r2SCAN meta-GGA predicts that Sr₄AuN in I4₁/a, No. 88 has an abs(CQ) for Au of 114 MHz and a highest nuclear quadrupole resonance frequency of gold of 56.9 MHz.

r2SCAN meta-GGA predicts that NiPt₈Au₂ in C2/m, No. 12 has an abs(CQ) for Au of 31.6 MHz and a highest nuclear quadrupole resonance frequency of gold of 17.1 MHz.

r2SCAN meta-GGA gives VFe₄Ir in C2/m, No. 12 an abs(CQ) for Ir of 75.0 MHz and a highest nuclear quadrupole resonance frequency of iridium of 41.6 MHz.

r²SCAN+rVV10 predicts that PdAu₂Te₆ in P-31m, No. 162 has an abs(CQ) for Au of 65.3 MHz and a highest nuclear quadrupole resonance frequency of gold of 32.7 MHz.

r2SCAN meta-GGA predicts that Ca₂Ir₂Ga₃ in C2/m, No. 12 has an abs(CQ) for Ir of 544 MHz and a highest nuclear quadrupole resonance frequency of iridium of 284 MHz.

r2SCAN meta-GGA predicts that La₂IrZn₃Ga₄ in P-4m2, No. 115 has an abs(CQ) for Ir of 360 MHz and a highest nuclear quadrupole resonance frequency of iridium of 180 MHz.

r²SCAN+rVV10 gives MgHgSn2P4 in I-4 an abs(CQ) for Hg of 30.5 MHz and a highest nuclear quadrupole resonance frequency of mercury of 15.3 MHz.

r2SCAN meta-GGA gives BaSrZn in I4mm, No. 107 an abs(CQ) for Sr of 13.0 MHz, a highest nuclear quadrupole resonance frequency of strontium of 2.17 MHz, a Vzz(Zn) of 1.15 ×10²¹ V/m², an asymmetry parameter η of the Zn EFG tensor of 0.00, an abs(CQ) for Zn of 3.40 MHz and a highest nuclear quadrupole resonance frequency of zinc of 1.02 MHz.